## gaseous GaCl(NH3), name: amminechlorogallium
ωB97X-D3(BJ) results
Hirshfeld charge of the gallium atom: 0.19 e
Hirshfeld charge of the chlorine atom: -0.36 e
stockholder (Hirshfeld) charge on the ammine group: 0.17 e

## gaseous GaH(OH)2⁺, doublet, cation of: hydridodihydroxogallium
ωB97X-D3(BJ) results
Hirshfeld charge of the gallium atom: 0.86 e
Hirshfeld net atomic charge of the lone H substituent at the central Ga: 0.01 e
Hirshfeld partial charge of each hydroxide ligand: 0.06 e
unpaired spin population on gallium from Hirshfeld analysis: 0.00
Hirshfeld spin on the terminal H bound directly to the central Ga: -0.01
ρ_spin per OH ligand (Hirshfeld): 0.50

## gaseous GaMe3(PMe3), name: trimethyl(trimethylphosphine)gallium
ωB97X-D3(BJ) results
Hirshfeld charge of the gallium atom: 0.32 e
sum of Hirshfeld atomic charges within each CH3 ligand: -0.22 e
Hirshfeld charge on the trimethylphosphine ligand: 0.35 e

## gaseous GaCl(NH3)⁻, doublet, in loosely held pieces, anion of: amminechlorogallium
ωB97X-D3(BJ) results
remark: the ion is at best metastable
Hirshfeld charge of the gallium atom: -0.46 e
Hirshfeld charge of the chlorine atom: -0.48 e
unpaired spin population on gallium from Hirshfeld analysis: 0.90
unpaired spin population on chlorine from Hirshfeld analysis: 0.06

## gaseous Ga(CH2Ph)Cl2, name: (benzyl)dichlorogallium
ωB97X-D3(BJ) results
Hirshfeld charge of the gallium atom: 0.51 e
Hirshfeld charge on the benzyl ligand: -0.06 e
Hirshfeld net atomic charge on each chlorine: -0.22 e

## gaseous GaCl2(NHtBu), name: (tert-butylamido)dichlorogallium
ωB97X-D3(BJ) results
Hirshfeld charge of the gallium atom: 0.52 e
Hirshfeld net atomic charge on each chlorine: -0.22 e
Hirshfeld charge on the tert-butylamido ligand: -0.11 e

## gaseous GaMe3(CO), name: carbonyltrimethylgallium
ωB97X-D3(BJ) results
Hirshfeld charge of the gallium atom: 0.42 e
sum of Hirshfeld atomic charges within each CH3 ligand: -0.19 e
carbonyl ligand Hirshfeld charge q(CO): 0.16 e

## gaseous GaCl2I⁺, doublet, cation of: dichloroiodogallium
ωB97X-D3(BJ) results
Hirshfeld charge of the gallium atom: 0.58 e
Hirshfeld net atomic charge on each chlorine: -0.05 e
Hirshfeld charge of the iodine atom: 0.52 e
unpaired spin population on gallium from Hirshfeld analysis: 0.02
Hirshfeld spin population per Cl atom: 0.01
unpaired spin population on iodine from Hirshfeld analysis: 0.96